First-principles data

Pca21 HfO2 with Se replacing 3.12% of the anions, no external stress, supercell composition Hf32O62Se2
functional: HSE06 hybrid DFT
remark: not checked against measurements
mean electronic dielectric constant: 4.67

polar orthorhombic (Pca21) HfO2 with Al on 3.12% of the cation sites and H on 1.56% of the anion sites, unstressed, disorder represented by a single Hf31AlO63H quasirandom cell
functional: DFT-LDA
remark: not checked against measurements
mean electronic dielectric constant: 5.14

Mg/W co-doped tetragonal HfO2 (P42/nmc) with 6.25% Mg and 6.25% W on the cation sites, unstressed, disorder represented by a single Hf28Mg2W2O64 quasirandom cell
functional: HSE06 hybrid DFT
remark: not checked against measurements; the tetragonal cell is distorted, and is tetragonal only on average
mean electronic dielectric constant: 4.38

Pca21 Hf0.5Zr0.5O2 with Se replacing 6.25% of the anions, unstressed, disorder represented by a single Hf16Zr16O60Se4 quasirandom cell
functional: DFT (PBEsol)
remark: not checked against measurements
mean electronic dielectric constant: 6.08